- KBa2SbO [P4/mmm]: r²SCAN+rVV10 magnetic moment per atom 0.00 μB/atom
- Se2Cl2 [Pcca]: r²SCAN+D4 magnetic moment per atom 0.00 μB/atom
- KMo3S3 [P6_3/m]: r²SCAN+rVV10 magnetic moment per atom 0.00 μB/atom
- NbVO2Br4 [C2]: r²SCAN+rVV10 magnetic moment per atom 0.00 μB/atom
- Y4GaGe3 [Pmm2]: r²SCAN magnetic moment per atom 0.00 μB/atom
- Ca3NS [P3m1]: r²SCAN magnetic moment per atom 0.00 μB/atom
- theta-Al2O3 [C2/m]: r²SCAN magnetic moment per atom 0.00 μB/atom
- ferroelectric perovskite CdTiO3 [Pna2_1]: r²SCAN magnetic moment per atom 0.00 μB/atom
- ordered Sr0.5Ca0.5CuO2 [Amm2]: rev-vdW-DF2 magnetic moment per atom 0.00 μB/atom
- akimotoite (MgSiO3) [R-3]: r²SCAN magnetic moment per atom 0.00 μB/atom
- Mg11Hg4In3 [Fm-3m]: r²SCAN magnetic moment per atom 0.00 μB/atom
- Pt2ZnIn2Sn [P-4m2]: r²SCAN magnetic moment per atom 0.00 μB/atom
- Y2ScIrC4 [Immm]: r²SCAN magnetic moment per atom 0.00 μB/atom
- BaLa2PdO5 [P4/mbm]: r²SCAN magnetic moment per atom 0.00 μB/atom
- BaAg2O4 [I41/a]: r²SCAN magnetic moment per atom 0.00 μB/atom
- NaBaBi [P6_3/mmc]: r²SCAN+rVV10 magnetic moment per atom 0.00 μB/atom
- Ac2GeF2 [P-3m1]: r²SCAN magnetic moment per atom 0.00 μB/atom
- NbV2O6(PO4) [P4/n]: r²SCAN+rVV10 magnetic moment per atom 0.00 μB/atom
- Cr2CN [P-6m2]: GGA-PBEsol magnetic moment per atom 0.00 μB/atom
- Ag3SbSe3 [R3c]: r²SCAN+rVV10 magnetic moment per atom 0.00 μB/atom
- TiNb3O6 [R-3]: r²SCAN+U magnetic moment per atom 0.00 μB/atom
- Li3PtSi [R3m]: r²SCAN magnetic moment per atom 0.00 μB/atom
- LaRuSi [P4/nmm]: r²SCAN+rVV10 magnetic moment per atom 0.00 μB/atom
- PaOs2 [Fd-3m]: r²SCAN magnetic moment per atom 0.00 μB/atom